Calculated properties

compound; space group; system; theory; remark; result; observed
monoclinic Pb7S6Se; C2/m; +1% uniaxial strain along [001]; DFT (PBE); -; computed minimum direct energy gap 0.494 eV; -
trigonal InScN2; P3m1; -; PET-MAD-S 1.6 (machine-learned potential); without LO-TO splitting; highest phonon wavenumber at q = 0 (without LO–TO splitting) 556 cm^-1; -
Cd4S2SeTe; P3m1; P3m1 order with 20% unlike pairs; DFT (PBEsol); -; volume 27.6 Å^3/atom; -
trigonal Ca2BiCl; P3m1; -; WC; doubtful; harmonic average of the effective mass of holes over crystal directions 0.653 mₑ; -
tetragonal NiS (nickel sulphide); P42/mmc; on the lattice of PtS; HSE06 hybrid DFT; -; largest atomic spin magnetic moment 0.005 μB; unstrained NiS (B8 (NiAs type), P63/mmc): ordered moment 1.5 μB (for Ni, at 0 K)
C11b tungsten silicide; -; -2.4% uniaxial strain along [110]; DFT (PBEsol); -; "lattice parameter a 3.170 Å; c 7.854 Å; density 10.10 g/cm^3; mean nearest-neighbour distance 2.566 Å; shortest Si nearest-neighbour distance 2.566 Å; first-shell Si bond distance (max.) 2.628 Å"; "unstrained WSi2 (C11b, I4/mmm): a = 3.214, c = 7.83 Å (single crystal, single-crystal X-ray diffraction); unstrained WSi2 (I4/mmm): density 9.86 g/cm³"
orthorhombic TaNb2C3; Immm; +2% biaxial strain in the (001) plane, other dimensions held; PET-OMAD-S (machine-learned potential); without LO-TO splitting; highest phonon wavenumber at q = 0 (without LO–TO splitting) 612 cm^-1; -
orthorhombic PbTiO3 (lead(II) titanate); Amm2; on the lattice of BaTiO3; GW (G0W0 from PBE); -; computed energy band gap 3.61 eV; -
cubic Ba2TiSnO6; Fm-3m; -; PBE0; -; computed energy band gap 5.35 eV; -
hexagonal KPb2PCl2; P-6m2; at 8 GPa; DFT (PBEsol); -; volume 23.9 Å^3/atom; -
tetragonal MoCoAl2; P4/mmm; -; MACE-MPA-0 (machine-learned potential); -; "elastic modulus C44 102.0 GPa; Poisson's ratio νH in the Hill approximation 0.326; aggregate compressional wave velocity VP 6.335 km/s; aggregate shear-wave velocity VS 3.222 km/s; θD from elastic constants 453.9 K"; -
trigonal HgMg3S2Se2; P3m1; -; MACE-MPA-0 (machine-learned potential); without LO-TO splitting; highest phonon wavenumber at q = 0 (without LO–TO splitting) 352 cm^-1; -
Pd2InAl3; Fmm2; -; MACE-MPA-0 (machine-learned potential); -; volume 17.2 Å^3/atom; -
orthorhombic Ge3SiO8; Cmmm; +1.5% biaxial strain in the (001) plane; HSE06@PBE; -; computed minimum direct energy gap 4.106 eV; -
trigonal ZnSnPbCl6; P312; on the lattice of CdSnPbCl6; DFT (PBEsol); -; computed energy band gap 1.51 eV; -
tetragonal HfTiO4 (hafnium titanate); P-4m2; on the lattice of HfZrO4; HSE06 hybrid DFT; -; computed energy band gap 3.48 eV; HfTiO4 (orthorhombic, Pbcn): optical gap 3.42 eV (nanostructure, nanocrystalline sputtered film, allowed indirect transition, optical transmission)